Computed values

the chromium tantalum oxide CrTaO4 (Cmmm, #65) (-1% biaxial strain in the (001) plane) was studied in DFT (PBE), where its lattice constant a equals 6.454 Å, its b-axis lattice constant equals 6.574 Å, its c equals 3.094 Å, its mass per unit volume equals 7.513 g/cm3, its mean nearest-neighbour distance equals 1.985 Å and its shortest Ta nearest-neighbour distance equals 1.972 Å. the barium aluminum titanium oxide BaAl2TiO6 (P4/mmm, #123) was studied in r2SCAN meta-GGA, where its theoretical minimum vertical band gap equals 1.050 eV.